Calculated properties

Calculations on CuSiO3 in P-62m, #189 with r2SCAN+U+rVV10 (remark: the magnetic order is undecided) yield a largest site-resolved magnetic moment of 0.74 Bohr magnetons, a magnetization of 0.06 T and a FM stabilisation energy against the most favourable competing order of -1 meV per magnetic atom.
With HSE06, we obtain for Rb2YSbSe2S2 in R-3m a calculated E_gap of 1.5 eV.